Simulation summary

DD-r2SCAN gives selenium substituting for oxygen in α-Al2O3 (net spin 1 μB at charge +3 and 0 μB at charge +2, in a metastable form at charge +3 and +2) (remark: one charge is never the lowest (negative U); such values missed their lab check) a vertical luminescence energy for conduction-band electron capture, initial defect charge +3 of 4.15 eV, a vertical electron photoionization energy of the defect in charge state +2 of 8.76 eV, a vertical emission energy for radiative hole capture at charge state +2 of 1.39 eV and a vertical hole photoionization energy of the defect in charge state +3 of 6.00 eV.